Simulation summary

crystal & symmetry & functional & volume [Å³/atom] \\
\hline
NaLiO2 & P6_3/mmc & r2SCAN & 10 \\
InOAt & Pmmn & r²SCAN+rVV10 & 25 \\
half-Heusler YPtBi & - & r²SCAN+rVV10 & 25 \\
Tl3RuBr2F6 & C2/m & r2SCAN & 25 \\
Na2PbCoO4 & I-4 & r²SCAN+U & 14 \\
Sr2PtBr & P2_1/m & r²SCAN+rVV10 & 30 \\
SrRhSn & C2/m & r2SCAN & 26 \\
AgSbTeSe & P4/mmm & r²SCAN+rVV10 & 25 \\
Sc2CBi & P6_3/mmc & r2SCAN & 19 \\
CaHf2ZrN4 & Imma & r2SCAN & 12 \\
CuMnWO6 & P42nm & r²SCAN+U & 10 \\
Lu3SnC & Pm-3m & r2SCAN & 21 \\
Na3CeI6 & C2 & r²SCAN+U & 41 \\
Y2CoRuAl & Imm2 & r2SCAN & 20 \\
Hg2IrF6 & P4_2/mnm & r²SCAN+rVV10 & 20 \\
BaZnSiS4 & Fdd2 & r²SCAN+rVV10 & 25 \\